{"formula": "LiAlSi", "sg": "Cmmm", "xc": "DFT-r2SCAN", "density [g/cm³]": 1.55, "energy above competing phases [meV/atom]": 429, "cohesive energy [eV/atom]": 3.10, "states at Fermi level [per eV per atom]": 0.20}
{"formula": "rhombohedral SnSb2Te4", "sg": "R3m", "xc": "r2SCAN+rVV10", "density [g/cm³]": 6.34, "energy above competing phases [meV/atom]": 8, "cohesive energy [eV/atom]": 2.89, "states at Fermi level [per eV per atom]": 0.02, "experiment": "SnSb2Te4 (trigonal, R-3m): density = 6.493 g/cm³ (calculated from lattice parameters)"}